Computed values

Q: What does PBEsol give for the europium magnesium antimonide EuMgSb (I4/mmm)?
A: The volume per atom is 26.6 Å³ per atom.

Q: What does r2SCAN+D3(BJ) give for hexagonal Sb2Te (P-3m1) (+1.5% shear strain between [11-20] and [1-100])?
A: The average nearest-neighbor distance is 2.972 Å, the min. Te–1NN distance is 2.993 Å and the longest Te bond length in the first coordination shell is 3.170 Å.

Q: What does PET-MAD-S 1.6 (machine-learned potential) give for KNCO (R3m)?
A: The minimum optical phonon frequency ω_min at the Γ point (imaginary modes negative) is 117.0 cm^-1.

Task: estimate the r2SCAN result for LaAsSb (P4/nmm) (remark: doubtful).
Answer: density of states within about 0.2 eV of the Fermi energy 0.827 states/eV per atom